Simulation summary

monoclinic ZrO2 in P21/c, Cl on O's site next to Hf on Zr's site, charge 0, spin 1/2, on the O site with 3 Zr at a mean 2.09 Å, about C1 symmetry, nucleus: Zr with 6 O at 2.10 to 2.27 Å and 1 Cl at 2.44 Å, with the most spin by DFT-HSE06 (remark: hardly checked against measurements for such a metal; much of the isotropic part may be the PAW potential's error; the isotropic part is numerically unsure by about 3 MHz; the orbital term is left out, and may be large; the isotropic part lacks core polarization) => A(⁹¹Zr) principal value (smallest in magnitude) 40.2 MHz, intermediate-magnitude principal value of the ⁹¹Zr hyperfine tensor 61.8 MHz, ⁹¹Zr principal hyperfine coupling constant of largest magnitude 82.4 MHz
HfZrO4 in Pc, Al on Zr's site next to Ga on Hf's site, polar orthorhombic phase, Hf and Zr in alternate (001) planes, charge -1, spin 1/2, about C1 symmetry, nucleus: Zr with 7 O at 2.01 to 2.42 Å, 2.42 Å from the atom with the most spin by DFT-HSE06 (remark: this charge is never the stable one; the isotropic part is numerically unsure by about 3 MHz; the isotropic part lacks core polarization) => A(⁹¹Zr) principal value (smallest in magnitude) 6.38 MHz, intermediate-magnitude principal value of the ⁹¹Zr hyperfine tensor 6.77 MHz, ⁹¹Zr principal hyperfine coupling constant of largest magnitude 7.41 MHz